Compound  Case  Method  Remark  r(O–Mg) for the newly formed bond, product [Å]
(10-14) MgCl2 surface  ligand transfer Cl* + Hacnac → acnac* + HCl (acnac = 4-iminopent-2-en-2-olate), which hands acnac to a top Mg atom (originally bonded to 5 Cl), cell area 1.56 nm²  r²SCAN+rVV10  the product has a lower form  1.92